DFT results

BeHfF$_{6}$ [Cmcm] | r²SCAN | calculated density 4.53 g/cm3 | energy relative to the most stable decomposition products 17 meV/atom | atomisation energy per atom 5.77 eV per atom
Rb$_{2}$PtSb$_{2}$ [Cmcm] | r²SCAN+rVV10 | calculated density 5.80 g/cm3 | energy relative to the most stable decomposition products -7 meV/atom | atomisation energy per atom 3.23 eV per atom
bismuth telluroiodide (BiTeI) [P3m1] | r²SCAN+rVV10 | calculated density 6.68 g/cm3 | energy relative to the most stable decomposition products -31 meV/atom | atomisation energy per atom 2.58 eV per atom; vs experiment: density = 6.91 g/cm³ (experimental density)
CaSn$_{2}$N$_{2}$ [P$\bar{3}$m1] | r²SCAN (remark: without LO-TO splitting) | highest Γ-point phonon frequency 555 1/cm